First-principles data

1. F-43m InP host with antimony incorporated at 3.12% of the phosphorus lattice positions (6.1×10²⁰ cm⁻³), ordered neutral dopants, r2SCAN+rVV10 lattice parameters of the pristine host, spin-orbit coupling neglected: HSE06 on r2SCAN geometries (remark: not checked against measurements) zone-folding-corrected conduction-band group velocity relative to the undoped band's, at the Fermi level that one electron per dopant would give 1.01, spectral weight of the unfolded conduction band at the level corresponding to one electron per dopant 97 %, Sb character of the conduction band at the Fermi level corresponding to one electron per dopant 0.9 %, contribution of the replaced host atom to the conduction band before doping, at the Fermi level for one electron per dopant 1.3 %
2. BAs (space group F-43m) doped with C to 2.3×10²¹ cm⁻³ (6.25% substitution of As), periodic dopants in the neutral charge state, lattice vectors of the r2SCAN-relaxed undoped host, spin-orbit effects omitted: DFT (r2SCAN) (remark: not checked against measurements) zone-folding-corrected Fermi velocity ratio v_F(doped)/v_F(undoped band) 0.98, retained spectral weight (unfolded band, Fermi surface) 95 %, C contribution to the band at the Fermi level 2.9 %, percentage contribution of the replaced atom to the undoped band at the Fermi level 3.5 %